DFT results

[DFT (PBEsol)] Cu in #225, solute Bi on the (111) surface, unreconstructed, with the B step (close-packed, with a triangular microfacet), on the vicinal (332) surface with terraces 11.7 Å wide, one Bi per 7.6 Å of step, with Bi attached to the step as an adatom: height above the unrelaxed step edge = 0.20 Å, offset from the unrelaxed step edge towards the lower terrace = 2.28 Å, shortest Bi-Cu distance = 2.69 Å
[DFT (PBEsol)] W in #229, solute Si on the (110) surface, unreconstructed, with the step along [1-11], on the vicinal (5 4 -1) surface with terraces 11.6 Å wide, one Si per 8.2 Å of step, with Si in place of a top-layer W atom at the step's foot: height above the unrelaxed step edge = -1.95 Å, offset from the unrelaxed step edge towards the lower terrace = 1.55 Å, shortest Si-W distance = 2.64 Å